First-principles data

Compound  Case  Method  Remark  Potential energy (relative to the slab at rest and the projectile far away) [eV]
clean W(110) surface  one impact of a neutral 25 eV H atom, θ_i = 0° from the normal, aim point 0.1 Å off the topmost W, impact parameter b = 0.10 Å (top W) and 1.48 Å (W, 2.1 Å deep), T_slab = 0 K, at peak projectile force F_max  r²SCAN+rVV10 on r²SCAN geometries  not checked against measurements; one trajectory, not a mean; leaves out the loss to the electrons, which may be larger  24.70